{"formula": "AlN (aluminium nitride)", "case": "As atom occupying an Al lattice site, charge -2, atom: Al with 5 N at 1.93 to 2.08 Å, 4.6 Å from the defect", "xc": "PBEsol ΔSCF on r2SCAN geometries", "remark": "such values missed their lab check, which had only other elements", "ΔEB(Al 2p) relative to the perfect crystal [eV]": -0.80}
{"formula": "TaN(001)/a-Al2O3/TaN(001) stack with 4.8 extra O atoms per nm²", "case": "Al atom (bonded to 4 O at 1.74 to 1.79 Å; 3.6 Å into the amorphous Al2O3 from the electrode's outer plane) in a stack", "xc": "LAK ΔSCF on r2SCAN geometries", "remark": "atoms' shifts narrowly missed their lab check; one small model of the interface; the stack has a lower, rebuilt form; the shift's zero is unsure by a few tenths of an eV; the frozen core made Al's shifts 12% off in test molecules", "Al 2p peak shift toward higher binding energy from the average position in a-Al2O3 at 3 to 5.5 Å from the metal surface [eV]": -0.54}